Computed values

Within r2SCAN+U, Cu$_{2}$FeO$_{4}$ [I4$_{1}$/amd, no. 141] is found to have a zz component of the O electric-field-gradient tensor in its principal axis system of -7.68 ×10²¹ V/m², an O-site field-gradient asymmetry parameter of 0.18, a modulus of the oxygen nuclear quadrupole coupling e²Qq/h of 4.76 MHz and a max. NQR freq. (O) of 1.42 MHz.
La$_{2}$NbRh$_{4}$As$_{3}$ [P$\bar{4}$m2, no. 115] was studied in r2SCAN, where its zz component of the La electric-field-gradient tensor in its principal axis system equals -2.56 ×10²¹ V/m², its La-site field-gradient asymmetry parameter equals 1, its modulus of the lanthanum nuclear quadrupole coupling e²Qq/h equals 12.8 MHz, its max. NQR freq. (La) equals 2.44 MHz, its zz component of the Nb electric-field-gradient tensor in its principal axis system equals 1.75 ×10²¹ V/m² and its Nb-site field-gradient asymmetry parameter equals 0.00.
Within r2SCAN, Mg$_{4}$PdAg$_{3}$ [P4/mmm, no. 123] is found to have a zz component of the Pd electric-field-gradient tensor in its principal axis system of 0.58 ×10²¹ V/m², a Pd-site field-gradient asymmetry parameter of 0.00, a modulus of the palladium nuclear quadrupole coupling e²Qq/h of 9.32 MHz and a max. NQR freq. (Pd) of 2.79 MHz.
SrMgAl [C2/m, no. 12] was studied in r2SCAN, where its zz component of the Sr electric-field-gradient tensor in its principal axis system equals 3.70 ×10²¹ V/m², its Sr-site field-gradient asymmetry parameter equals 0.43, its modulus of the strontium nuclear quadrupole coupling e²Qq/h equals 27.3 MHz, its max. NQR freq. (Sr) equals 4.48 MHz, its zz component of the Mg electric-field-gradient tensor in its principal axis system equals 0.39 ×10²¹ V/m² and its Mg-site field-gradient asymmetry parameter equals 0.44.
YNiGaGe2 [Cmmm] was studied in r2SCAN, where its zz component of the Y electric-field-gradient tensor in its principal axis system equals 2.49 ×10²¹ V/m², its Y-site field-gradient asymmetry parameter equals 0.05, its zz component of the Ni electric-field-gradient tensor in its principal axis system equals -1.23 ×10²¹ V/m², its Ni-site field-gradient asymmetry parameter equals 0.20, its modulus of the nickel nuclear quadrupole coupling e²Qq/h equals 4.81 MHz and its max. NQR freq. (Ni) equals 2.42 MHz.
Y$_{3}$CuAg$_{2}$ [P4/mmm, no. 123] was studied in r2SCAN, where its zz component of the Cu electric-field-gradient tensor in its principal axis system equals 0.55 ×10²¹ V/m², its Cu-site field-gradient asymmetry parameter equals 0.00, its modulus of the copper nuclear quadrupole coupling e²Qq/h equals 2.91 MHz, its max. NQR freq. (Cu) equals 1.46 MHz, its zz component of the Ag electric-field-gradient tensor in its principal axis system equals -0.52 ×10²¹ V/m² and its Ag-site field-gradient asymmetry parameter equals 0.00.
Na$_{3}$LiTl$_{4}$Br$_{8}$ [R$\bar{3}$m, no. 166] was studied in r2SCAN+rVV10, where its zz component of the Na electric-field-gradient tensor in its principal axis system equals 0.181 ×10²¹ V/m², its Na-site field-gradient asymmetry parameter equals 0.39, its modulus of the sodium nuclear quadrupole coupling e²Qq/h equals 0.456 MHz, its max. NQR freq. (Na) equals 0.234 MHz, its zz component of the Li electric-field-gradient tensor in its principal axis system equals 0.011 ×10²¹ V/m² and its Li-site field-gradient asymmetry parameter equals 0.00.
ScRhCuAu [Pmmm, no. 47] was studied in r2SCAN, where its zz component of the Cu electric-field-gradient tensor in its principal axis system equals -2.71 ×10²¹ V/m², its Cu-site field-gradient asymmetry parameter equals 0.43, its modulus of the copper nuclear quadrupole coupling e²Qq/h equals 14.4 MHz and its max. NQR freq. (Cu) equals 7.42 MHz.
Within r2SCAN, RbEuTe$_{2}$O$_{8}$ [C2/c, no. 15] is found to have a zz component of the Rb electric-field-gradient tensor in its principal axis system of 1.17 ×10²¹ V/m², a Rb-site field-gradient asymmetry parameter of 0.81, a modulus of the rubidium nuclear quadrupole coupling e²Qq/h of 3.79 MHz, a max. NQR freq. (Rb) of 2.09 MHz, a zz component of the Te electric-field-gradient tensor in its principal axis system of 13.1 ×10²¹ V/m² and a Te-site field-gradient asymmetry parameter of 0.88.
Within r2SCAN+U, CrVO$_{4}$ [Imma, no. 74] is found to have a zz component of the Cr electric-field-gradient tensor in its principal axis system of 2.92 ×10²¹ V/m², a Cr-site field-gradient asymmetry parameter of 0.53, a modulus of the chromium nuclear quadrupole coupling e²Qq/h of 10.6 MHz, a max. NQR freq. (Cr) of 5.53 MHz, a zz component of the V electric-field-gradient tensor in its principal axis system of -8.88 ×10²¹ V/m² and a V-site field-gradient asymmetry parameter of 0.32.
Pt$_{2}$RhSe$_{6}$ [C2/m, no. 12] was studied in r2SCAN+rVV10, where its zz component of the Rh electric-field-gradient tensor in its principal axis system equals 3.68 ×10²¹ V/m² and its Rh-site field-gradient asymmetry parameter equals 0.31.
Within r2SCAN+rVV10, C$_{18}$H$_{15}$ClN$_{2}$O$_{2}$ [P$\bar{1}$, no. 2] is found to have a zz component of the Cl electric-field-gradient tensor in its principal axis system of 35.6 ×10²¹ V/m², a Cl-site field-gradient asymmetry parameter of 0.11, a modulus of the chlorine nuclear quadrupole coupling e²Qq/h of 70.3 MHz and a max. NQR freq. (Cl) of 35.2 MHz.
Sc3Cu2Zn [P-3m1] was studied in r2SCAN, where its zz component of the Zn electric-field-gradient tensor in its principal axis system equals -0.31 ×10²¹ V/m², its Zn-site field-gradient asymmetry parameter equals 0.00, its modulus of the zinc nuclear quadrupole coupling e²Qq/h equals 0.916 MHz and its max. NQR freq. (Zn) equals 0.275 MHz.
Sc$_{3}$Ga$_{4}$Al$_{2}$ [C2/m, no. 12] was studied in r2SCAN, where its zz component of the Al electric-field-gradient tensor in its principal axis system equals 2.09 ×10²¹ V/m², its Al-site field-gradient asymmetry parameter equals 0.12, its modulus of the aluminum nuclear quadrupole coupling e²Qq/h equals 7.40 MHz and its max. NQR freq. (Al) equals 2.21 MHz.
PtSi [P4/nmm] was studied in r2SCAN, where its zz component of the Si electric-field-gradient tensor in its principal axis system equals -3.09 ×10²¹ V/m² and its Si-site field-gradient asymmetry parameter equals 0.00.
Within r2SCAN+rVV10, RbNaAg$_{2}$Se$_{2}$ [P$\bar{3}$m1, no. 164] is found to have a zz component of the Rb electric-field-gradient tensor in its principal axis system of -1.76 ×10²¹ V/m², a Rb-site field-gradient asymmetry parameter of 0.00, a modulus of the rubidium nuclear quadrupole coupling e²Qq/h of 5.68 MHz, a max. NQR freq. (Rb) of 2.84 MHz, a zz component of the Na electric-field-gradient tensor in its principal axis system of 0.28 ×10²¹ V/m² and a Na-site field-gradient asymmetry parameter of 0.00.